According to DFT (r2SCAN), TiAl$_{2}$Ge (I4/mmm, No. 139) has an atomic volume of 15.5 Å^3/atom.